Simulation summary

DFT-PBEsol gives monoclinic Au₂Ge₂BiSb (Pm) a minimum optical phonon frequency ω_min at the Γ point (imaginary modes negative) of 38.77 1/cm.